First-principles data

According to vdW-DF2, Ag2GeTe2S (space group Cmc21) has an energy relative to the composition-weighted average of Ag$_2$GeS$_3$ and Ag$_2$GeTe$_3$ in their Cmc21 forms of 24.39 meV atom⁻¹.